1. GeNiSr (101) in No. 62, outermost layer Sr, subsurface Ge: r2SCAN meta-GGA directionally averaged tensile surface stress 0.7 N/m
2. CaO₅Ti₂ in No. 55, Tiᵢ defect: r2SCAN with HSE06 band edges (remark: further charges may be stable) zero-phonon line energy E_ZPL for capture of a hole by the defect with charge +3 2.82 eV, Franck–Condon shift for hole capture at charge +3 1.07 eV, emission peak energy for radiative hole capture in charge state +3 1.75 eV, PL band width W(300 K) for hole capture by the +3 state 0.65 eV